| formula | case | method | remark | soft-mode frequency along a [cm-1] | soft-mode frequency along b [cm-1] | soft-mode frequency along c [cm-1] | soft-mode share of the ionic permittivity along a | soft-mode share of the ionic permittivity along b | soft-mode share of the ionic permittivity along c |
|---|---|---|---|---|---|---|---|---|---|
| perovskite SrTiO3 with 1 In for Ti and 1 Ta for Ti in 4 formula units | lowest arrangement found, stress-free, space group P1, pseudocubic axes a ≤ b ≤ c | DFT (LDA) | the same calculation in r2SCAN+rVV10 missed its lab check; the cell is polar, so this may be a frozen ferroelectric's response; omits the quantum motion that keeps real SrTiO3 non-polar | 91 | 41 | 75 | 0.19 | 0.22 | 0.16 |
| CaTiO3 (perovskite) | (111) film at +2% biaxial strain, space group Pc, pseudocubic axes a ≤ b ≤ c | r2SCAN+rVV10 | this method missed its lab check; the cell is polar, so this may be a frozen ferroelectric's response; r2SCAN+rVV10 missed a lab check of how strain shifts anatase's soft mode | 79 | 79 | 119 | 0.30 | 0.30 | 0.20 |
| rutile-type TiO2 with 1 Hf substituted for Ti per 8 formula units | stress-free, space group C2/m, the ideal rutile cell's axes a ≤ b | DFT (LDA) | the same calculation in r2SCAN+rVV10 missed its lab check; undoped rutile TiO2 comes out much too soft | 49 | 49 | 84 | 0.35 | 0.35 | 0.46 |
| rutile TiO2 with 1 Ce for Ti in 8 formula units | stress-free, space group P1, the ideal rutile cell's axes a ≤ b | DFT (LDA) | the same calculation in r2SCAN+rVV10 missed its lab check; functionals disagree on how polar it is; the cell is polar, so this may be a frozen ferroelectric's response; undoped rutile TiO2 comes out much too soft | 23 | 32 | 32 | 0.14 | 0.68 | 0.29 |
| Mg/Ta co-substituted anatase TiO2 with 1 Mg and 2 Ta on the Ti sublattice per 16 f.u. | most stable ordering identified (P-4m2), optimized at zero stress, undistorted anatase axes labeled so that a ≤ b | r2SCAN+rVV10 | this method missed its lab check | 250 | 250 | 325 | 0.46 | 0.46 | 0.52 |
| rutile TiO2 with 2 Dy for Ti and 1 O vacancy in 12 formula units | lowest arrangement found, stress-free, space group P1, the ideal rutile cell's axes a ≤ b | r2SCAN+rVV10 | this method missed its lab check; the rutile cell is partly reconstructed; the rutile cell can't hold a distortion that may lower it; the cell is polar, so this may be a frozen ferroelectric's response; undoped rutile TiO2 comes out much too soft | 38 | 38 | 93 | 0.10 | 0.22 | 0.13 |
| CaZrO3 (perovskite) | 0% biaxial strain in the (001) film plane, Pnma symmetry, axes of the pseudocubic cell with a ≤ b | DFT (LDA) | the same calculation in r2SCAN+rVV10 missed its lab check; r2SCAN+rVV10 missed a lab check of how strain shifts anatase's soft mode | 179 | 88 | 179 | 0.15 | 0.66 | 0.17 |
| La-substituted rutile TiO2 (8-f.u. supercell, 2 La_Ti, 1 oxygen vacancy) | (101) film strained to lattice-match MoO2, minimum-energy configuration among those sampled, P1 space group, ideal rutile coordinate system | r2SCAN+rVV10 | this method missed its lab check; the rutile cell is probably only metastable; the rutile cell is partly reconstructed; for one orientation of the dopants; r2SCAN+rVV10 missed a lab check of how strain shifts anatase's soft mode; undoped rutile TiO2 comes out much too soft | 164 | 217 | 310 | 0.21 | 0.11 | 0.12 |
| Ga/Ta co-substituted anatase TiO2 with 4 Ga and 4 Ta on the Ti sublattice per 8 f.u. | most stable ordering identified (P2/c), optimized at zero stress, undistorted anatase axes labeled so that a ≤ b | DFT (LDA) | the same calculation in r2SCAN+rVV10 missed its lab check | 269 | 269 | 292 | 0.28 | 0.28 | 0.15 |
| SrTiO3–BaZrO3 perovskite superlattice with (001) orientation | 3 and 1 cation planes in turn, stress-free, space group Pc, pseudocubic axes a ≤ b | r2SCAN+rVV10 | this method missed its lab check; the cell is polar, so this may be a frozen ferroelectric's response; omits the quantum motion that keeps real SrTiO3 non-polar | 136 | 136 | 153 | 0.18 | 0.18 | 0.49 |
| anatase TiO2 with 1 Be for Ti and 1 interstitial Be in 8 formula units | lowest arrangement found, stress-free, space group P1, the ideal anatase cell's axes a ≤ b | DFT (LDA) | the same calculation in r2SCAN+rVV10 missed its lab check; the cell is polar, so this may be a frozen ferroelectric's response | 224 | 233 | 372 | 0.13 | 0.14 | 0.18 |
| a (111) superlattice of perovskite SrTiO3 and CaHfO3 | 2 and 2 cation planes in turn, stress-free, space group R3, pseudocubic axes a ≤ b ≤ c | DFT (LDA) | the same calculation in r2SCAN+rVV10 missed its lab check; the cell is polar, so this may be a frozen ferroelectric's response; omits the quantum motion that keeps real SrTiO3 non-polar | 202 | 201 | 218 | 0.15 | 0.11 | 0.12 |
| rutile-type TiO2 with 4 Sn substituted for Ti per 8 formula units | Cm (No. 8), one SQS, σij = 0, ideal rutile frame with a ≤ b | DFT-PBEsol | the same calculation in r2SCAN+rVV10 missed its lab check; the cell is polar, so this may be a frozen ferroelectric's response; undoped rutile TiO2 comes out much too soft | 91 | 91 | 125 | 0.18 | 0.18 | 0.33 |
| Ruddlesden-Popper Sr3Ti2O7 | (001) film clamped to the lattice of SrRuO3, space group I4/mmm, the ideal Ruddlesden-Popper cell's axes a ≤ b | r2SCAN+rVV10 | this method missed its lab check; r2SCAN+rVV10 missed a lab check of how strain shifts anatase's soft mode | 87 | 87 | 199 | 0.41 | 0.41 | 0.30 |
| perovskite SrTiO3:La,Al (1 La_Sr + 1 Al_Ti per 4 f.u.) | lowest arrangement found, (111) film at +2% biaxial strain, space group P1, pseudocubic axes a ≤ b ≤ c | DFT (LDA) | the same calculation in r2SCAN+rVV10 missed its lab check; functionals disagree on how polar it is; for one orientation of the dopants; the cell is polar, so this may be a frozen ferroelectric's response; r2SCAN+rVV10 missed a lab check of how strain shifts anatase's soft mode; omits the quantum motion that keeps real SrTiO3 non-polar | 64 | 64 | 138 | 0.20 | 0.52 | 0.33 |
| a (111) superlattice of rock-salt MgO and BeO | 3 and 1 cation planes in turn, stress-free, space group C2/m, pseudocubic axes a ≤ b ≤ c | DFT-PBEsol | the same calculation in r2SCAN+rVV10 missed its lab check; the rock-salt cell is probably only metastable | 383 | 167 | 167 | 0.12 | 0.10 | 0.10 |